Computed values

Formula & Symmetry & Case & Functional & Remark & Result \\
\hline
amorphous In-Ga-Zn-O (In:Ga:Zn = 1:2:1) & - & O atom (of those within 4 Å) whose 1s level changes most at an O vacancy holding one H (charge +1) & HSE06 on r2SCAN geometries & such values missed their lab check; a learned potential made the glass; some sites include a lasting rearrangement of the glass & mean absolute nuclear quadrupole coupling constant C_Q of oxygen-17 across 24 sites 4.70 MHz; smallest magnitude of C_Q = e²qQ/h for ¹⁷O among 24 sites 1.72 MHz; unsigned ¹⁷O QCC (C_Q), max. over 24 sites 7.05 MHz; spread (1 s.d.) in the absolute value of the nuclear quadrupole coupling constant C_Q of ¹⁷O among 24 sites 1.68 MHz; mean absolute nuclear quadrupole coupling constant C_Q of oxygen-17 across the 5 sites bonded to 2 gallium and 1 zinc neighbours 5.62 MHz; mean absolute nuclear quadrupole coupling constant C_Q of oxygen-17 across the 3 sites bonded to 2 indium and 1 gallium neighbours 5.81 MHz \\
O vacancy occupied by a single H atom in amorphous In-Hf-Zn-O (In:Hf:Zn = 3:1:2) & - & mean value over the sites & HSE06 + transition-state theory with r2SCAN prefactors & a learned potential made the glass; not checked against measurements & log₁₀ Γ (Γ in s⁻¹), minimum-barrier hop from metal-bonded H to hydroxyl, charge +1, T = 100 °C -4.1; log₁₀ Γ (Γ in s⁻¹), minimum-barrier hop from metal-bonded H to hydroxyl, charge +1, T = 250 °C 0.9; log₁₀ Γ (Γ in s⁻¹), minimum-barrier hop from metal-bonded H to hydroxyl, charge +1, T = 400 °C 3.7 \\
clean rutile TiO₂(110) & - & ordered monolayer of the alcohol C18H38O (R-OH → RO* + H*, R = octadecyl, H* on a surface anion), packing density 3.49 molecules/nm², 2 per supercell & BEEF-vdW on rev-vdW-DF2 geometries & this kind of calculation missed its lab check; sensitive to the slab's thickness; such changes were mostly too negative; protons moved, so the layer isn't quite the equation's product & ΔWF upon coating (vacuum-level offset, band bending not included) -1.62 eV \\
amorphous In-Zn oxide (In:Zn = 1:3) & - & In atom (neighbours O at 2.07, 2.22, 2.27, 2.27 and 2.37 Å; H at 1.73 Å; nearest metal Zn at 2.90 Å; 1.73 Å from the defect) at an O vacancy with one H 3.4 Å away (charge -1; as H on metal; the missing O was bonded to 3 In and 1 Zn; the metals nearest to the vacant site are In at 1.7 Å, Zn at 2.0 Å, Zn at 2.2 Å, Zn at 2.7 Å and Zn at 3.0 Å) & LAK on r2SCAN geometries & such values missed their lab check, which had only other elements; a learned potential made the glass; it may ionize in a larger cell; metals trap two of the electrons, and in HSE06 such forms are almost never as stable as charge +1 & ¹¹⁵In NMR quadrupolar coupling parameter C_Q -421 MHz; electric field gradient asymmetry parameter 0.07 \\
nickel monosilicide & Pnma, #62 & N_Ni–N_Ni pair (both N atoms off-center), MnP type structure, 96-site supercell, 3.50 Å apart, on lattice sites 2.69 Å apart, sharing no host neighbours, each N beside 3 Si and 1 Ni & RPBE on rescaled r2SCAN geometries & not checked against measurements; may include binding to the vacancy beside N; the interaction reaches far, so further shells and periodic images may matter & binding energy (positive for attraction) -0.078 eV \\
vapor-phase ligand metathesis of MoO₂(CH₃)Br with Al(CH₃)₃ giving MoO₂(CH₃)₂ and Al(CH₃)₂Br & - & - & ωB97X-D3(BJ) & - & reaction entropy change ΔS at 298 K and a pressure of 1 bar 2.0 J/(mol K); ZPE correction to ΔH_rxn 0.6 kJ/mol \\
Si₀.₅Ge₀.₅(100) fully covered by OH–Si–Ge–H dimers, with the adsorbates on alternating sides of the row & - & etch step (*Ge)2(*GeH)Si(OH) + HF(g) → (*Ge)(*GeH)SiF(OH) + *GeH (HF breaking the Si-Ge back bond), at the silicon atom that originally has one 1.66 Å Si-O bond and 2.38, 2.39 and 2.46 Å Si-Ge bonds, losing the 2.38 Å bond, 1.22 nm² per cell & HSE06-D3(BJ)//r2SCAN+rVV10 with a ωB97M-V cluster correction & r2SCAN+rVV10 missed its lab check on barriers; one random arrangement of the alloy & Ea (from the adsorbed state) 1.97 eV; E(TS) − E(separated reactants) 1.31 eV; reverse activation barrier 2.00 eV \\
Ag at the Σ13 (31-40)[0001] symmetric tilt grain boundary in hcp Ru & - & 1 solute atom per 0.83 nm² & r2SCAN & only its sign was checked against measurements; the host has moments that may be an artifact & Rice-Wang change in cleavage work per impurity atom (negative when embrittling), impurity left in place on cleavage -0.87 eV; work of separation with solute minus that without, per area (solute not moved to another surface site after cleavage) -0.17 J/m2 \\
reaction Co(iPr-amd)2* → Co(CH3CH(CH3)NC(CH2)NCH(CH3)CH3)(iPr-amd)* + H* on Si-terminated CoSi2(111) precovered with 16.1 Si per nm² & - & 1.49 nm² cell, iPr-amd: N,N'-diisopropylacetamidinate & harmonic transition-state theory on RPBE//rev-vdW-DF2 & may be too fast, as any rise to the separated fragments isn't counted; may be bound too weakly, as this method favours another spin & log10 of the reaction probability per incident gas molecule at 300 °C -22.1 \\
hydroxylated α-cristobalite SiO₂(101) (single silanols, 4.9 OH/nm²) & - & band of the O-H stretch of OH bonded to Si (the lower in wavenumber of 2 such; one mode per cell) at the reacting site after the step Zn-O-H* + HfCl4 → Zn-O-HfCl3* + HCl (earlier: ZnMe2 binds at O-H and loses Me as CH4, then H2O replaces the grafted group's Me with OH, releasing CH4), 1.6 nm² per periodic cell & r2SCAN+rVV10 & the product may have lower forms & d_avg of the bonds involved in the stretching mode 0.965 Å; Cartesian force constant of the bonded pair projected onto the bond axis 48.1 eV/Å² \\
amorphous In-Ga-Zn-O (In:Ga:Zn = 2:3:1) & - & O atom (bonded to 2 Ga and 1 Zn at 1.87 to 1.98 Å), no defects, quench #7 & r2SCAN & such values missed their lab check; a learned potential made the glass & ¹⁷O C_Q 5.79 MHz; electric field gradient asymmetry parameter 0.12 \\
aqueous HF plus H₃O⁺ etching step breaking the Si-O bond of SiH(CH₃)₂-OSiH₃ (silylated oxide or low-k film cluster model) & - & extra explicit H2O: 3, etchant: 1 mol/L, preassociated, pathway: direct, no adduct & ωB97M-V/SMD//B3LYP-D4 & this method missed its lab check & Gibbs energy change ΔG for forming the prereaction complex from the separated reactants at 25 °C 30.4 kJ/mol; free-energy barrier from the separated reactants at 25 °C for forming Si–F and breaking Si–O with 2 H transfers 70.7 kJ/mol; Gibbs energy ΔG of the post-reactive complex relative to the reactants at infinite separation (25 °C) 12.2 kJ/mol \\
amorphous In-Ga-Zn-O (In:Ga:Zn = 2:1:2) & - & O atom (bonded to 1 In, 1 Ga and 2 Zn; 3.66 Å from the defect) at an O vacancy with one H 2.2 Å away (charge -1; as H on metal; the missing O was bonded to 2 In and 1 Zn; the metals nearest to the vacant site are Zn at 1.7 Å, In at 2.0 Å, In at 2.4 Å, Zn at 2.9 Å and Ga at 3.5 Å) & r2SCAN & not checked against measurements; a learned potential made the glass; metals trap two of the electrons, and in HSE06 such forms are almost never as stable as charge +1; without the cell's charged background, about 0.2 eV higher per unit of positive charge; with the core hole its sign may differ & initial-state oxygen 1s core-electron binding energy minus its mean value in the film without defects 0.33 eV; initial-state O 1s core-level shift (CLS) from the same atom's binding energy in the pristine structure 0.04 eV \\
O diffusion along the Σ3 (111)[1-10] symmetric tilt grain boundary in bcc Ta & - & - & r2SCAN & this method missed its lab check & total activation energy for diffusion along [1-10] 1.96 eV; total activation energy for diffusion along [11-2] 1.96 eV; activation energy difference relative to bulk diffusion, along the easiest direction 0.89 eV; effective boundary activation energy with segregation, Qgb + E_seg, minus the bulk activation energy (lowest-Q direction) 0.30 eV \\
amorphous In-Ga-Zn-O (In:Ga:Zn = 5:1:3) & - & O atom (bonded to 2 In and 1 Zn; 3.08 Å from the defect) at an O vacancy (charge +2; the missing O was bonded to 2 In and 2 Zn; nearest metals Zn at 2.4 Å, In at 2.6 Å, Zn at 2.6 Å, In at 2.7 Å and In at 3.3 Å) & HSE06 on r2SCAN geometries & such values missed their lab check; a learned potential made the glass; includes a lasting rearrangement of the glass & ¹⁷O C_Q 5.29 MHz \\
elementary step SiH₂I₂* → SiHI₂* + H* on δ-phase Ni₂Si(100) in the b < a < c axis setting (Ni termination) with Si pre-adsorbed at 13.4 per nm² & - & slab cell with a surface area of 1.05 nm² & rev-vdW-DF2 & this method missed its lab check on clean surfaces' barriers; the surface itself rearranges; it binds differently on the clean surface & ETS(covered) − ETS(clean), both relative to the gas phase 2.23 eV \\
zeta-niobium(V) oxide & - & Nb-site vanadium & r2SCAN with HSE06 band edges & less sure for a partly filled d or f shell; a charge may not be stable; the host's gap is unsure; this method missed its lab check & (−2/−3) CTL above the VBM 3.87 eV; (−2/−3) CTL below the CBM 0.19 eV \\
tungsten carbide & P-6m2, #187 & WC-type crystal, [10-10] compressive loading, cell otherwise free to relax & r2SCAN & not checked against measurements; approximate; only a few wavevectors were tested & elastic-instability-limited theoretical strength (true stress) 109.1 GPa; compressive strain (L0 − L)/L0 at the first loss of stability 15.8 % \\
ordered Hf₀.₅Zr₀.₅O₂ & P2₁, #4 & Agᵢ, alloy with an ordered atomic arrangement & r2SCAN with HSE06 band edges & a lower state may be missing; the carriers may be the host's own; the guest may have taken a host atom's site & ZPL position for hole capture by a center of charge -1 3.89 eV; reorganization energy for hole capture by the q = -1 defect 1.28 eV; emission linewidth at 300 K for hole capture by the -1 charge state 0.67 eV \\
reduced-density amorphous InGaZnO₄ (ρ = 4.75 g cm⁻³) & - & H atom (of a hydroxyl; nearest O at 0.972 and 2.22 Å; its O has Zn at 1.93 Å (which has 4 O), In at 2.06 Å (5 O)) at interstitial H (charge -1; as a hydroxyl; nearest metals In at 2.5 Å, Zn at 2.7 Å, Zn at 2.7 Å, In at 3.6 Å and Ga at 3.6 Å) & LAK on r2SCAN geometries & such values missed their lab check, which had only other elements; a learned potential made the glass; metals trap two of the electrons, and in HSE06 such forms are almost never as stable as charge +1 & ²H quadrupole coupling C_Q (eQV_zz/h) 0.275 MHz; electric field gradient asymmetry parameter 0.06 \\
clean AlN(10-10) surface & - & ordered monolayer of the phosphonic acid C12H27O3P (R-PO(OH)2 → RPO3H* + H*, R = dodecyl, H* on a surface anion), packing density 4.32 molecules/nm², 2 per supercell & r2SCAN+rVV10 on rev-vdW-DF2 geometries & this kind of calculation missed its lab check; such changes were mostly too negative; protons moved, so the layer isn't quite the equation's product; the molecules pull a cation off the surface, and may etch it & ΔWF upon coating (vacuum-level offset, band bending not included) -0.69 eV \\
Ta adatom on Al(100) & - & - & transition-state theory on PBEsol & the same calculation in r2SCAN+rVV10 missed its lab check on barriers; the adatom is metastable, as it's lower once it enters or rearranges the surface; the prefactor is assumed, and may be tenfold off & rate per path of the adatom exchange mechanism with a surface-layer atom at 25 °C 1.3e+11 s⁻¹; rate per path of the adatom exchange mechanism with a surface-layer atom at 100 °C 3.6e+11 s⁻¹ \\
first intermediate in the aqueous cleavage of the B-N bond of B(NH2)2-NHB(NH2)2 (a cluster model of boron nitride) by OH⁻ & - & 3 further explicit waters, etchant at 1 mol/L, associative path; at this point: adduct & B3LYP-D4/C-PCM & - & B-N bond distance (bond to the leaving group) 1.530 Å; length of the new B-O bond 1.515 Å; new bond–leaving group bond angle 107 deg \\
sapphire (aluminum oxide) & - & N_O-Mg_Al complex, charge +3, spin 1/2, about C1 symmetry, nucleus: Al with 6 O at 1.84 to 1.97 Å, 2.73 Å from the atom with the most spin & DD-PBE0 on HSE06 geometries & the isotropic part lacks core polarization & ²⁷Al isotropic hyperfine coupling constant 17.3 MHz; ²⁷Al dipolar hyperfine coupling b (A∥ = a_iso + 2b) 2.33 MHz \\